Simulation summary

Nb in Im-3m, freestanding (110) thin film (t = 3.05 nm), 13-layer slab
functional: PBEsol on rescaled r2SCAN geometries
remark: this method missed its lab check on elements' work functions
work function: 4.61 eV

In-Zn-O in the amorphous phase (In:Zn at. ratio 1:5), O atom (neighbours Zn at 1.96 Å (which has 4 O), Zn at 1.98 Å (4 O), Zn at 1.99 Å (4 O), In at 2.21 Å (4 O); 3.1 Å from the defect) at an O vacancy (charge +1; the missing O was bonded to 1 In and 3 Zn; nearest metals Zn at 2.0 Å, In at 2.0 Å, Zn at 2.3 Å, Zn at 2.4 Å and Zn at 3.6 Å)
functional: HSE06 on r2SCAN geometries
remark: a learned potential made the glass; this form is never the stable one in HSE06
net s spin on the atom (in its PAW sphere): 0.004 electrons
net p spin on the atom (in its PAW sphere): 0.046 electrons

amorphous In-Ga-Zn oxide (In:Ga:Zn = 3:1:2), O atom (bonded to 1 In, 1 Ga and 1 Zn at 1.86 to 2.17 Å), defect-free, quenched sample 1
functional: HSE06 on r2SCAN geometries
remark: such values missed their lab check; a learned potential made the glass
quadrupole coupling C_Q of ¹⁷O: 2.89 MHz

amorphous mixed oxide of indium, gallium and zinc in the atomic proportions 4:1:1, O atom (bonded to 1 In, 1 Ga and 2 Zn; 3.49 Å from the defect) at interstitial H (charge -1; as H on metal; nearest metals Zn at 1.7 Å, In at 2.3 Å, In at 2.4 Å, In at 2.5 Å and In at 3.0 Å)
functional: r2SCAN meta-GGA
remark: not checked against measurements; a learned potential made the glass; usually not the lowest form at this charge; includes a lasting rearrangement of the glass; without the cell's charged background, about 0.2 eV higher per unit of positive charge; with the core hole its sign may differ
initial-state O 1s binding-energy shift (relative to its element's mean in the defect-free film): 0.12 eV
initial-state O 1s binding-energy shift (relative to the same atom without the defect): -0.10 eV